* hexagonal lanthanum sesquioxide [#164], Cu atom occupying a La lattice site (CuLa), total spin moment of 1 μB in the +1 charge state and 0 μB in the 0 charge state: HSE06 (remark: it has rearranged away from the named sites; the same atoms are lower as another defect) mass-weighted displacement ΔQ between the charge states (+1/0) 3.72 amu^½ Å, largest displacement of an atom between the charge states (+1/0) 0.21 Å
* initially clean ZrN(100) with 4.8 nm⁻² N exchanged for O, reaction N(surface) + H2O(g) + 1/2 H2(g) → O(surface) + NH3(g), surface unit cell of 0.84 nm²: RPBE//r2SCAN+rVV10 (remark: not checked against measurements) mean reaction energy (from zero up to this coverage) -0.20 eV, mean reaction energy (from 2.4 per nm² up to this coverage) -0.13 eV